Computed values

Within DFT (LDA), monoclinic InZnI<sub>3</sub> in #12 is found to have a median of the energy distribution of optical transitions of 4.664 eV. Within DFT-r2SCAN, rhombohedral MgAgCl<sub>3</sub> in #148 is found to have an E<sub>f</sub> of -1.52 eV/atom. Within HSE06+D3, monoclinic ZrSn<sub>2</sub>S<sub>4</sub>Se<sub>2</sub> in #12 ((001)-plane biaxial strain: +1.5%) is found to have a lattice parameter a of 19.52 Å, a length of lattice vector b of 3.751 Å, a lattice constant c of 6.134 Å, a density of 4.547 g/cc, a mean nearest-neighbor separation of 2.604 Å and a minimum distance from S to its nearest neighbors of 2.574 Å. hexagonal Hf<sub>4</sub>InGaN<sub>2</sub> in #187 was studied in PET-OMat-S (machine-learned potential), where its Hill shear modulus equals 85.83 GPa, its Young's modulus (Voigt–Reuss–Hill average) equals 215.5 GPa, its elastic constant C<sub>11</sub> equals 258.8 GPa, its elastic constant C<sub>12</sub> equals 82.54 GPa, its elastic constant C<sub>13</sub> equals 103.1 GPa and its elastic constant C<sub>33</sub> equals 227.8 GPa. Within DFT-PBEsol, monoclinic NiAgCu<sub>2</sub> in #10 is found to have a transverse elastic wave velocity in the polycrystal of 2.368 km s⁻¹ and an elastic Debye temperature θ<sub>D</sub> of 341.9 K. Within SOGGA, CdZn3Se3Te in R3m is found to have an electron effective mass of 0.07 m₀. tetragonal Pd<sub>4</sub>Cd<sub>3</sub>Al in #139 was studied in MACE-MPA-0 (machine-learned potential), where its Hill shear modulus equals 33.15 GPa, its Young's modulus (Voigt–Reuss–Hill average) equals 90.41 GPa, its elastic constant C<sub>11</sub> equals 152.1 GPa, its elastic constant C<sub>12</sub> equals 69.59 GPa, its elastic constant C<sub>13</sub> equals 105.9 GPa and its elastic constant C<sub>33</sub> equals 130.2 GPa. Within DFT-r2SCAN, rhombohedral Mg<sub>2</sub>AgO<sub>6</sub>I in #146 (R3 chemical order, 88% hetero-pairs) (remark: doubtful) is found to have an E<sub>f</sub> of -1.48 eV/atom. trigonal BiHBrI in #156 was studied in r²SCAN+D3(BJ), where its theoretical direct band gap equals 1.323 eV. LiFeSn2O6 in R3 (spins up-up-down) was studied in DFT-PBEsol, where its mean nearest-neighbor separation equals 1.980 Å. GaBAs2 in P-4m2 was studied in DFT-HSE06, where its theoretical bandgap energy equals 1.11 eV. tetragonal In<sub>2</sub>GeS<sub>4</sub> in #119 was studied in DFT-r2SCAN, where its lattice parameter a equals 5.410 Å, its lattice constant c equals 10.34 Å, its density equals 4.727 g/cc, its mean nearest-neighbor separation equals 2.551 Å, its minimum distance from Ge to its nearest neighbors equals 2.611 Å and its largest Ge–ligand distance in the first coordination shell equals 2.705 Å. orthorhombic TaCo<sub>6</sub>Ti<sub>5</sub> in #65 was studied in r²SCAN+rVV10, where its D(E) averaged from about 0.4 eV below to about 0.4 eV above E<sub>F</sub> equals 0.676 states/eV per atom, its spin polarization around the Fermi energy equals 68.97 % and its max. atomic spin moment m<sub>s</sub> equals 1.418 μ_B. monoclinic PbSn<sub>4</sub>HgSe<sub>6</sub> in #10 ((010)-plane biaxial strain: +2%) was studied in v2-sregTM, where its D(E) averaged from about 0.4 eV below to about 0.4 eV above E<sub>F</sub> equals 0.205 states/eV per atom. monoclinic Si<sub>6</sub>H<sub>18</sub>F<sub>2</sub>N<sub>2</sub>Pd in #12 was studied in r²SCAN+rVV10+SOC, where its E<sub>f</sub> equals -0.25 eV/atom. triclinic Y<sub>6</sub>PbGe<sub>3</sub>Si<sub>4</sub> in #1 ((001) in-plane biaxial strain of -4.5%, no out-of-plane cell relaxation) was studied in mBEEF, where its D(E) averaged from about 0.4 eV below to about 0.4 eV above E<sub>F</sub> equals 0.381 states/eV per atom.